First-principles data

HSE06 on r2SCAN geometries gives an In atom (bonded to 6 O; 3.55 Å from the defect) at an O vacancy holding one H (charge +1; as H on metal; the missing O was bonded to 2 In, 1 Ga and 1 Zn; nearest metals In at 2.0 Å, Zn at 2.1 Å, Ga at 2.2 Å, In at 2.8 Å and Zn at 3.2 Å) in am-InGaZnO₄ (remark: such values missed their lab check, which had only other elements; a learned potential made the glass) a ¹¹⁵In quadrupolar coupling constant C_Q of -246 MHz.